Computed values

BiSc4Sb2 in I-42d, neutral Sc self-interstitial (Sc_i), periodic cell with 28 atoms by LDA → mean density of states in a window of roughly ±0.4 eV centred on E_F 0.990 states/eV per atom
CsCl-type RuTi by GGA-PBEsol → mean density of states in a window of roughly ±0.4 eV centred on E_F 0.285 states/eV per atom
LaGa2Al2 in I4/mmm by GGA-PBEsol → mean density of states in a window of roughly ±0.4 eV centred on E_F 0.425 states/eV per atom
CuPt3 in C2/m, neutral Pt vacancy (V_Pt) (next to 12 Pt), periodic cell with 36 atoms by GGA-PBEsol → mean density of states in a window of roughly ±0.4 eV centred on E_F 1.055 states/eV per atom
NbTi2CrN4 in R3m, neutral N self-interstitial (N_i), periodic cell with 32 atoms by GGA-PBEsol → mean density of states in a window of roughly ±0.4 eV centred on E_F 0.452 states/eV per atom, spin polarization P close to the Fermi level 5.45 %, maximum spin magnetic moment on a single atom 1.887 Bohr magnetons
PdRh3 in I4/mmm, neutral Rh vacancy (V_Rh) (site 2 of 2), periodic cell with 32 atoms by GGA-PBEsol → mean density of states in a window of roughly ±0.4 eV centred on E_F 1.497 states/eV per atom
Ti4NiCu in P4/mmm, Zn substituting for Ni, 1 in 4 by r²SCAN → mean density of states in a window of roughly ±0.4 eV centred on E_F 0.725 states/eV per atom
Y4SiPTe2 in P2/m, neutral C interstitial (C_i), periodic cell with 32 atoms by r²SCAN → mean density of states in a window of roughly ±0.4 eV centred on E_F 0.286 states/eV per atom
Hf2ZrN2 in R3m, H substituting for N (next to 3 Hf and 3 Zr), 1 in 14 by r²SCAN → mean density of states in a window of roughly ±0.4 eV centred on E_F 0.388 states/eV per atom
ZnCu3Ca2 in P6_3/mmc by WC → mean density of states in a window of roughly ±0.4 eV centred on E_F 0.545 states/eV per atom
Sc8GeAs5 in I-4, neutral As vacancy (V_As) (site 2 of 2), periodic cell with 28 atoms by GGA-PBEsol → mean density of states in a window of roughly ±0.4 eV centred on E_F 0.943 states/eV per atom
3R-NbS2 in R3m by rev-vdW-DF2 → mean density of states in a window of roughly ±0.4 eV centred on E_F 0.723 states/eV per atom
FeZr10Sb5 in C2, Sc atom occupying a Zr lattice site (Sc_Zr) (6-fold site), site fraction 1/20 by r²SCAN → mean density of states in a window of roughly ±0.4 eV centred on E_F 0.707 states/eV per atom, spin polarization P close to the Fermi level -2.04 %, maximum spin magnetic moment on a single atom 2.632 Bohr magnetons
AlTi2N in R3m, vanadium atom occupying a Ti lattice site (site 2 of 2), site fraction 1/14 by r2SCAN+SOC → mean density of states in a window of roughly ±0.4 eV centred on E_F 0.421 states/eV per atom
Pt2BaP2 in I4/mmm, neutral P self-interstitial (P_i), periodic cell with 25 atoms by LDA → mean density of states in a window of roughly ±0.4 eV centred on E_F 0.393 states/eV per atom
ThSi2-type YSi2, Pd atom occupying a Si lattice site (Pd_Si), site fraction 1/20 by r²SCAN → mean density of states in a window of roughly ±0.4 eV centred on E_F 0.396 states/eV per atom